DFT results

Task: estimate the PBE result for SnFe$_3$Ge (R3m, #160) (-2.25% (0001) biaxial strain, out-of-plane dimension fixed).
Answer: magnetic moment per atom 1.1 μ_B/atom

Task: estimate the PET-MAD-S 1.6+D3(BJ) (machine-learned potential) result for BiSbSeTe$_2$ (R3m, #160).
Answer: mean atomic volume 32 Å³/atom

Task: estimate the PBE result for ordered InP$_{0.8}$As$_{0.2}$ (I-4, #82) (at 6 GPa).
Answer: computed minimum direct energy gap 0.726 eV

Task: estimate the rev-vdW-DF2 result for Sn$_2$MgGeO$_4$ (Cm, #8) (at 0.5 GPa).
Answer: lattice parameter a 4.791 angstrom, lattice parameter b 4.488 angstrom, unit cell dimension c 11.39 angstrom, crystal density 5.489 g cm⁻³, mean distance to the closest neighbouring atom 2.027 angstrom and shortest Sn–neighbor distance in the first coordination shell 2.112 angstrom

Task: estimate the PET-MAD-S 1.6 (machine-learned potential) result for Sn$_3$Y (Pm-3m, #221).
Answer: lowest zone-center optical phonon frequency (negative if imaginary) 53.06 cm-1

Q: What does MACE-MPA-0+D3(BJ) (machine-learned potential) give for ordered WS$_{1.75}$Se$_{0.25}$ (Pm, #6) (-2.4% (001) biaxial strain, out-of-plane dimension fixed)?
A: The elastic strain energy is 21.85 meV/atom and the mean in-plane stress (negative in compression) is -8.735 GPa.

Q: What does r²SCAN give for Pb3ZrHf2O9 (P4/mmm) (remark: doubtful: it includes the strain energy of another functional's geometry)?
A: The formation enthalpy is -2.7 eV/atom.

Task: estimate the PBE result for W$_3$SeO$_{12}$ (Pmmm, #47).
Answer: formation enthalpy -1.6 eV/atom

Q: What does PBE give for α-cristobalite-like CO$_2$ (P4$_1$2$_1$2, #92) (+1.5% uniaxial strain parallel to [001])?
A: The computed minimum direct energy gap is 6.671 eV.

Task: estimate the r²SCAN result for Ta3NbN4O4 (Cm).
Answer: shortest Ta–neighbor distance in the first coordination shell 1.910 angstrom and distance from Ta to its farthest first-shell neighbor 2.356 angstrom

Q: What does PBE give for ordered In$_{0.5}$Ga$_{0.5}$N (P-4m2, #115)?
A: The lattice parameter a is 3.380 angstrom, the unit cell dimension c is 4.842 angstrom, the crystal density is 6.380 g cm⁻³, the mean distance to the closest neighbouring atom is 2.041 angstrom, the shortest N–neighbor distance in the first coordination shell is 1.999 angstrom and the distance from N to its farthest first-shell neighbor is 2.165 angstrom.

Task: estimate the revTPSS result for BiTaK$_2$O$_6$ (Amm2, #38).
Answer: computed bandgap 0.0 eV